r²SCAN+rVV10 predicts that Mg2SiGeP4 (I-4) has an electron effective mass m* of 0.38 m0.

revTPSS predicts that Cd₂ZnSeTe₂ (P3m1, no. 156) has an electron effective mass m* of 0.08 m0.

DFT (LDA) gives Li3H3I2ClBr3 (Cm) an electron effective mass m* of 0.36 m0.

TASK predicts that Pb3ZnS3Te (R3m) has an electron effective mass m* of 0.53 m0.